Q: What does BEEF-vdW give for orthorhombic Ba₃Sr₂Pd (Immm, No. 71) (remark: doubtful: it includes the strain energy of another functional's geometry)?
A: The ΔHf is -0.2 eV/atom.

Task: estimate the MS1 result for Se-site Sb (6-fold site) in monoclinic Rb₂BaSn₂Se₄ (C2/m, No. 12) (1 in 12) (remark: doubtful: it includes the strain energy of another functional's geometry).
Answer: ΔE_sub 1.9 eV

Task: estimate the HSE12 result for the (010) surface of Y2ScAlO6 (P21/c) (8.3 Å film).
Answer: E_vac − E_CBM 2.0 eV

Q: What does DFT (r2SCAN) give for monoclinic Ba₆RuPtPd₈Au₈ (P2, No. 3)?
A: The crystal density is 11.42 g/cm^3, the average nearest-neighbor distance ⟨dNN⟩ is 2.882 Å, the unit-cell parameter a is 9.762 Å, the length of lattice vector b is 5.684 Å, the c-axis lattice parameter is 9.861 Å and the cell angle beta (conventional cell) is 109.6 degrees.

Q: What does r²SCAN+SOC give for a neutral Mg-site vacancy in orthorhombic Mg₂PtPd (Cmmm, No. 65) (32-atom cell, from the pure elements) (remark: doubtful: it includes the strain energy of another functional's geometry)?
A: The defect formation energy is 2.6 eV.

Task: estimate the DFT (r2SCAN) result for ScCu2Al3 (P6/mmm).
Answer: unit-cell parameter a 5.203 Å, c-axis lattice parameter 3.988 Å, crystal density 4.493 g/cm^3, average nearest-neighbor distance ⟨dNN⟩ 2.581 Å and average distance from Al to its 8 nearest neighbors 2.549 Å

Task: estimate the MS-PBEl result for N-site S in tetragonal LaRh₂B₂N (I4/mmm, No. 139) (1 in 5).
Answer: density of electronic states g(E) within roughly 0.4 eV on either side of the Fermi level 0.179 states/eV per atom

Task: estimate the r²SCAN+D3(BJ) result for Sb-site Ge (3-fold site) in orthorhombic antimony(III) sulfide (1 in 16).
Answer: unit-cell parameter a 11.47 Å, length of lattice vector b 3.821 Å, c-axis lattice parameter 11.20 Å, avg. dopant–NN distance (3 neighbors) 2.298 Å and relative variation of the volume per atom -0.235 %

Q: What does r²SCAN+SOC give for Cd-site In in orthorhombic Cd₂HgZnSe₄ (Amm2, No. 38) (1 in 8) (remark: doubtful: it includes the strain energy of another functional's geometry)?
A: The ΔE_sub is 0.8 eV.

Q: What does rMS-RPBEl give for the (100) surface of MgTiIrPt (I-4m2) (4.1 Å film) (remark: doubtful: it includes the strain energy of another functional's geometry)?
A: The specific surface energy is 1.8 J m-2.

Task: estimate the r²SCAN0 result for S-site Te (site 2 of 3) in monoclinic V₂Pt₂S₃Se₅ (Cm, No. 8) (1 in 6).
Answer: calculated width of the largest electronic gap close to EF 1.160 eV, calculated E_gap (HOMO-LUMO) 1.160 eV, total magnetic moment per cell 4 μB and highest spin magnetic moment among all atomic sites 1.658 μB

Q: What does hybrid DFT (HSE06) give for the (010) surface plane of orthorhombic NiAuSn₂ (Pmmn, No. 59) (9.0 Å film) (remark: doubtful: it includes the strain energy of another functional's geometry)?
A: The specific surface energy is 0.7 J m-2.

Task: estimate the DFT (r2SCAN) result for the (110) surface plane of cubic MgZrIrIn (F-43m, No. 216) (9.3 Å film).
Answer: E_vac − EF 3.8 eV

Q: What does DFT-PBEsol give for the (110) surface of YScCu2 (P4/mmm) (4.7 Å film)?
A: The calculated band gap is 0.0 eV.

Q: What does DFT (r2SCAN) give for Nb-site Ta (site 1 of 2) in hexagonal Nb₄ZnAlC₂ (P-6m2, No. 187) (1 in 16)?
A: The unit-cell parameter a is 3.127 Å, the c-axis lattice parameter is 13.77 Å, the avg. dopant–NN distance (3 neighbors) is 2.172 Å and the relative variation of the volume per atom is -0.134 %.

Q: What does hybrid DFT (HSE06) give for tetragonal Sc₄Co₃RuC₈ (I-42m, No. 121)?
A: The mean atomic volume is 10 Å³ per atom.